Cd4Ge2Li2Mg11Te18 (C222), neutral cadmium monovacancy
functional: r2SCAN meta-GGA
net magnetic moment of the vacancy supercell relative to the pristine supercell: 1.99 μB

N4Th2Ti (Cmce), neutral nitrogen monovacancy
functional: r2SCAN meta-GGA
net magnetic moment of the vacancy supercell relative to the pristine supercell: 0.00 μB

full-Heusler AlFe2Ta (Fm-3m), neutral iron monovacancy
functional: r2SCAN meta-GGA
net magnetic moment of the vacancy supercell relative to the pristine supercell: 1.25 μB

C2KNa (Pnma), neutral potassium monovacancy
functional: r2SCAN meta-GGA
net magnetic moment of the vacancy supercell relative to the pristine supercell: 0.57 μB